Simulation summary

Compound  Space group  System  Theory  Remark  Result
beta-silicon nitride  -  O_N, site: N 2c (3-fold axis), charge state: +1, 1E20 defects/cc, w/o free-carrier scattering, directional avg.  HSE06 (partly with r2SCAN force constants) + T-matrix and Boltzmann transport  the same calculation in r2SCAN missed its lab check on dopants that give free carriers; this method makes the pure crystal's conductivity far too high  phonon thermal conductivity at 300 K with the defect's mass mismatch but unchanged force constants 203 W m-1 K-1
zinc blende boron phosphide  F4̄3m  Naᵢ, charge state +1, free-carrier scattering neglected, defect concentration 1 × 10²⁰ cm⁻³  HSE06 (partly with r2SCAN force constants) + T-matrix and Boltzmann transport  the same calculation in r2SCAN missed its lab check on dopants that give free carriers  lattice thermal conductivity at 300 K with a boundary scattering length of 20 nm 26.2 W m-1 K-1; lattice thermal conductivity at 300 K with a boundary scattering length of 100 nm 61.0 W m-1 K-1; lattice thermal conductivity at 300 K with a boundary scattering length of 1000 nm 134 W m-1 K-1
hexagonal gallium nitride  -  Fe_Ga, orientation-averaged, defect charge +1, spin moment 4 μB, neglecting scattering by free electrons and holes  PBEsol (partly with r2SCAN force constants) + T-matrix and Boltzmann transport  the same calculation in r2SCAN missed its lab check on dopants that give free carriers; the defect's scattering is probably a little low; leaves out scattering by the defect's spin or reorientation; from a small supercell, whose images affect the defect strongly; sensitive to a small gap between the defect's levels  κ_lat(300 K) at a defect concentration of 1×10¹⁷ cm⁻³ 224 W m-1 K-1; 300 K lattice thermal conductivity at a defect density of 1E18 cm-3 221 W m-1 K-1; lattice thermal conductivity (LTC) with 1 × 10^19 defects/cm^3 at T = 300 K 198 W m-1 K-1; kph (300 K, defect conc. 1e20 cm⁻³) 111 W m-1 K-1; 300 K lattice thermal conductivity at a defect density of 1E21 cm-3 35.5 W m-1 K-1
cubic diamond (carbon)  -  I_C, charge state +1, free-carrier scattering neglected  PBEsol (partly with r2SCAN force constants) + T-matrix and Boltzmann transport  the same calculation in r2SCAN missed its lab check on dopants that give free carriers; rough, as it's largely extrapolated to long waves; from a small supercell, whose images affect the defect strongly; the force constants are rough  300 K lattice thermal conductivity at a defect density of 1E21 cm-3 85.9 W m-1 K-1
rhombohedral indium gallium zinc oxide (ZnInGaO₄)  R3m  oxygen monovacancy (V_O), uncharged defect, oxygen position with 1 Zn and 3 In in the first shell, ordered lattice, mean over crystal directions  PBEsol (partly with r2SCAN force constants) + T-matrix and Boltzmann transport  the same calculation in r2SCAN missed its lab check; the real, disordered material conducts heat much less well; a lower structure may have been missed; this charge state may not be the stable one  κ_lat(300 K) at a defect concentration of 1×10¹⁷ cm⁻³ 23.2 W m-1 K-1; 300 K lattice thermal conductivity at a defect density of 1E18 cm-3 22.9 W m-1 K-1; lattice thermal conductivity (LTC) with 1 × 10^19 defects/cm^3 at T = 300 K 21.1 W m-1 K-1; kph (300 K, defect conc. 1e20 cm⁻³) 15.5 W m-1 K-1; 300 K lattice thermal conductivity at a defect density of 1E21 cm-3 8.06 W m-1 K-1
monoclinic gallium(III) oxide  -  Au_Ga, octahedral Ga site, +2 charge state, free-carrier scattering neglected, defect concentration 1×10²⁰ cm⁻³, directionally averaged  HSE06 (partly with r2SCAN force constants) + T-matrix and Boltzmann transport  the same calculation in r2SCAN missed its lab check on dopants that give free carriers; the defect's scattering is probably a little low  lattice thermal conductivity at 300 K with a boundary scattering length of 20 nm 5.06 W m-1 K-1; lattice thermal conductivity at 300 K with a boundary scattering length of 100 nm 7.80 W m-1 K-1; lattice thermal conductivity at 300 K with a boundary scattering length of 1000 nm 11.5 W m-1 K-1
wurtzite aluminum nitride  P6₃mc  As_N, q = +1, S = 1/2, n_def = 1 × 10²⁰ cm⁻³, no scattering by free electrons or holes  PBEsol (partly with r2SCAN force constants) + T-matrix and Boltzmann transport  the same calculation in r2SCAN missed its lab check on dopants that give free carriers; the defect's scattering is probably a little low; leaves out scattering by the defect's spin or reorientation; from a small supercell, whose images affect the defect strongly; sensitive to a small gap between the defect's levels  phonon thermal conductivity normal to the c-axis at 300 K 82.5 W m-1 K-1; c-axis lattice thermal conductivity κL at 300 K 85.3 W m-1 K-1
4H-silicon carbide  P6₃mc  Br_C, polytype 4H, site C_h, q = +3, N_def = 1E20 cm^-3, carrier scattering excluded, direction-averaged  HSE06 (partly with r2SCAN force constants) + T-matrix and Boltzmann transport  the same calculation in r2SCAN missed its lab check on dopants that give free carriers; from a small supercell, whose images affect the defect strongly  phonon thermal conductivity at 300 K with the defect's mass mismatch but unchanged force constants 201 W m-1 K-1
zinc blende aluminum arsenide  -  Ge_Al, charge state +1, free-carrier scattering neglected, defect concentration 1 × 10²⁰ cm⁻³  PBEsol (partly with r2SCAN force constants) + T-matrix and Boltzmann transport  the same calculation in r2SCAN missed its lab check on dopants that give free carriers  phonon thermal conductivity at 300 K with the defect's mass mismatch but unchanged force constants 49.9 W m-1 K-1
B4 zinc oxide  -  F_O, defect charge +1, conc. 1E20 cm-3, w/o free-carrier scattering, directional avg.  PBEsol (partly with r2SCAN force constants) + T-matrix and Boltzmann transport  the same calculation in r2SCAN missed its lab check on dopants that give free carriers  phonon thermal conductivity at 300 K with the defect's mass mismatch but unchanged force constants 46.3 W m-1 K-1
bixbyite indium(III) oxide  -  Pt_In, In site with S₆ symmetry, charge state +1, free-carrier scattering neglected, defect concentration 1 × 10²⁰ cm⁻³  PBEsol (partly with r2SCAN force constants) + T-matrix and Boltzmann transport  the same calculation in r2SCAN missed its lab check on dopants that give free carriers; the defect's scattering is probably a little low  lattice thermal conductivity at 300 K with a boundary scattering length of 20 nm 3.47 W m-1 K-1; lattice thermal conductivity at 300 K with a boundary scattering length of 100 nm 5.76 W m-1 K-1; lattice thermal conductivity at 300 K with a boundary scattering length of 1000 nm 9.59 W m-1 K-1
monoclinic HfO2  P21/c  Al on Hf's site, charge +1, no free-carrier scattering, 1e20 defects/cm³, averaged over directions  r2SCAN + T-matrix and Boltzmann transport  this method missed its lab check on dopants that give free carriers; the defect's scattering is probably a little low; the host's anharmonic force constants fit less well than usual  lattice thermal conductivity at 300 K with a boundary scattering length of 20 nm 4.40 W m-1 K-1; lattice thermal conductivity at 300 K with a boundary scattering length of 100 nm 6.17 W m-1 K-1; lattice thermal conductivity at 300 K with a boundary scattering length of 1000 nm 8.16 W m-1 K-1